formula & symmetry & system & measured & functional & remark & result \\
\hline
A15 Nb$_{3}$Sb & - & (110) in-plane biaxial strain of +2.4% & unstrained Nb3Sb (A15, Pm-3n): band gap = 0 eV (a metal, no gap) & optB88-vdW & - & calculated band gap E$_{g}$ 0.0 eV \\
Na2O & P-3m1 & - & - & HSE06 & - & calculated band gap E$_{g}$ 1.9 eV \\
Ti$_{2}$ZnN MAX phase & - & (0001) in-plane biaxial strain of +2% & - & TM & - & electronic DOS in a window of about ±0.2 eV centered on the Fermi energy 0.465 states/eV per atom; strain-induced change in total energy 9.976 meV per atom; mean in-plane stress (negative in compression) 6.636 GPa \\
NiGe & P6$_{3}$/mmc, No. 194 & - & - & PBEsol & - & electronic DOS in a window of about ±0.2 eV centered on the Fermi energy 0.477 states/eV per atom; average Fermi velocity 6.884 10⁵ m/s \\
Hf$_{2}$CCd & R3m, No. 160 & - & - & PBEsol & - & Debye temperature Θ$_{D}$ from the average sound velocity 238.5 K \\
BaSr3Mg2Sb2As2 & Cm & - & - & PBEsol & - & hole conductivity effective mass (directional harmonic mean) 0.367 m_0; G$_{H}$ 22.40 GPa; Young's modulus (Voigt–Reuss–Hill average) 56.18 GPa; highest Γ-point phonon frequency of the simulation cell 254.0 1/cm; mixing energy relative to BaSr$_{3}$Mg$_{2}$Sb$_{4}$ and BaSr$_{3}$Mg$_{2}$As$_{4}$ in the Cm structure -5.466 meV per atom; Hill-averaged Poisson ratio 0.254 \\
NaLuBi$_{2}$O$_{6}$ & R3, No. 146 & - & - & SevenNet-l3i5 (machine-learned potential) & - & formation energy -1.8 eV/atom \\
RbCsCaH$_{4}$ & I4mm, No. 107 & - & - & GW (G0W0 from HSE06) & - & calculated minimum vertical band gap 6.002 eV \\
HgCd$_{3}$S$_{2}$Se$_{2}$ & Pmm2, No. 25 & - & - & HSE06 & - & average volume per atom 27 Å³/atom \\
rock-salt MgS & - & - & - & r²SCAN & - & transverse elastic wave velocity in the polycrystal 4.663 km/s; Debye temperature Θ$_{D}$ from the average sound velocity 590.7 K \\
Cd$_{2}$Hg$_{2}$SeS$_{3}$ & C2, No. 5 & - & - & HISS & - & average volume per atom 26 Å³/atom \\
Li$_{6}$SbO$_{5}$I & F$\bar{4}$3m, No. 216 & - & - & vdW-DF2 & without LO-TO splitting & maximum zone-center phonon frequency (no LO-TO splitting) 675 1/cm \\
Sr$_{2}$As$_{2}$O$_{2}$Te$_{3}$ & C2/m, No. 12 & - & - & r²SCAN & - & average distance from the As site to its first coordination shell 1.777 Å \\
InAl$_{4}$Sb$_{5}$ & I$\bar{4}$, No. 82 & using the GaAl$_{4}$Sb$_{5}$ cell parameters & - & r²SCAN & - & mean nearest-neighbor separation 2.656 Å; mean In-site bond distance (CN = 4) 2.791 Å \\
GdPt$_{5}$Al$_{2}$ & I4/mmm, No. 139 & - & - & PBEsol & - & transverse elastic wave velocity in the polycrystal 2.146 km/s; Debye temperature Θ$_{D}$ from the average sound velocity 286.6 K \\
NaLiTiF6 & P312 & - & - & QSGW & - & calculated band gap E$_{g}$ 11.0 eV \\
CaF2 & Fm-3m & +3.38% shear strain between [001] and [110] & unstrained CaF2 (Fm-3m): exciton binding energy = 1 eV (single crystal, from exciton peak to conduction band bottom, spectra accuracy about 0.6 eV, X-ray emission/quantum yield spectra); unstrained CaF2 (fluorite, Fm-3m): refractive index = 1.43 (at 1000 nm) & HSE06+BSE & - & binding energy E$_{bind}$ of the lowest momentum-direct exciton 1.317 eV; lowest bright exciton energy 8.366 eV; n(589 nm) with excitonic effects 1.573 \\
CaBi$_{2}$O$_{6}$ & P$\bar{3}$1m, No. 162 & (0001) in-plane biaxial strain of +0.5% & - & PBEsol & - & average volume per atom 15 Å³/atom \\
InGa$_{3}$Sb$_{2}$As$_{2}$ & Pmm2, No. 25 & - & - & r²SCAN & - & calculated band gap E$_{g}$ 0.0 eV \\
Ba$_{2}$La$_{2}$AgAuSe$_{2}$Te$_{4}$ & Amm2, No. 38 & using the Ba$_{2}$Y$_{2}$AgAuSe$_{2}$Te$_{4}$ cell parameters & - & r²SCAN & - & calculated band gap E$_{g}$ 1.0 eV \\
LaCo2Ga2B & P4/mmm & - & - & HSE06 & - & formation energy -0.4 eV/atom \\
TiNi$_{2}$ & Cmcm, No. 63 & uniaxial ε_[010] = +2%, ε$_{⊥}$ = 0 & - & MEAM (force field) & doubtful: it relaxed to a cell whose proportions differ from the given one's by over 8% & strain-induced change in total energy 3.327 meV per atom; σ (uniaxial, tension positive) 4.002 GPa \\
TlHBr & Immm & - & - & r²SCAN & - & hole conductivity effective mass (directional harmonic mean) 0.657 m_0 \\
HfTiGe2O8 & I-4 & at 2 GPa & - & r²SCAN & - & relative change in volume ΔV/V$_{0}$ -0.879 % \\
Zr$_{3}$SiC & Pm$\bar{3}$m, No. 221 & - & - & SevenNet-l3i5 (machine-learned potential) & - & lowest ω$_{opt}$(Γ) (< 0 if imaginary) -38.86 1/cm \\
rock-salt InTe & - & (111) in-plane biaxial strain of -2.4% & - & TM & - & electronic DOS in a window of about ±0.2 eV centered on the Fermi energy 0.453 states/eV per atom; average Fermi velocity 9.891 10⁵ m/s; strain-induced change in total energy 5.944 meV per atom; mean in-plane stress (negative in compression) -1.460 GPa \\
barium hexafluorostannate & Fm-3m & (001) in-plane biaxial strain of +0.8% & - & HSE06 & - & calculated band gap E$_{g}$ 8.1 eV \\
scandium aluminum gallium silicide (Sc6AlGaSi4) & C2/m & - & - & PBEsol & - & lowest ω$_{opt}$(Γ) (< 0 if imaginary) 104.1 1/cm \\
CdPbSe$_{2}$ & C2/m, No. 12 & - & - & PBEsol & - & bulk modulus 60 GPa \\
Hg$_{4}$SiGe$_{3}$ & R3m, No. 160 & using the Sn$_{4}$SiGe$_{3}$ cell parameters & - & PBEsol & - & electronic DOS in a window of about ±0.2 eV centered on the Fermi energy 0.349 states/eV per atom \\
baddeleyite-type HfO$_{2}$ & - & - & HfO2 (monoclinic, P21/c): refractive index = 1.88 (film, at 630 nm, sputtered 120 min, 410 nm thick, spectrophotometry); HfO2 (phase not stated): electronic permittivity = 4 (from refractive index squared) & r²SCAN & - & lowest ω$_{opt}$(Γ) (< 0 if imaginary) 113.1 1/cm; orientationally averaged electronic relative permittivity ε$_{r}$,∞ 4.541; long-wavelength index of refraction (isotropic average) 2.131 \\
Ba$_{2}$Ru$_{2}$RhAuB$_{4}$ & C222, No. 21 & - & - & PBEsol & - & lowest ω$_{opt}$(Γ) (< 0 if imaginary) 76.48 1/cm \\